Calculated properties

r²SCAN+rVV10 gives the band of the O-H stretch of OH bonded to Si (one mode per cell) at the reacting site after the step O-H* + SiH3(NiPr2) → O-SiH3* + HNiPr2 on a-SiO₂ with 4.1 surface OH sites per nm² (1.5 nm² cell) (remark: one small patch, and a learned potential made the glass; the product may have lower forms) a ⟨d⟩ of the stretching bonds of 0.963 Å and a Cartesian force constant of the bonded pair projected onto the bond axis of 48.4 eV/Å².
r²SCAN+rVV10 gives the band of the Si-H stretch of SiH bonded to three Si (5 modes per cell) at the reacting site before the step Si-H* + MoO2Cl2 → Si-MoO2Cl* + HCl on Si(110) with each topmost Si atom capped by a single H (1.3 nm² cell) a ⟨d⟩ of the stretching bonds of 1.495 Å and a Cartesian force constant of the bonded pair projected onto the bond axis of 15.8 eV/Å².